Computed values

With r2SCAN+rVV10, we obtain for NbMoSSe₃ [P3m1] (remark: doubtful: it includes the strain energy of another functional's geometry) a ΔHf of -0.90 eV per atom.

Calculations on strontium titanium ruthenium oxide (Sr₂TiRuO₆) [P4/mmm] with LDA yield a ΔHf of -2.94 eV per atom.

Calculations on K2TaBiS6 [P4/mmm] with SevenNet-0 (machine-learned potential) yield a ΔHf of -0.61 eV per atom.

With LAK, we obtain for potassium scandium titanium oxide (KScTi₂O₆) [Amm2] a ΔHf of -3.22 eV per atom.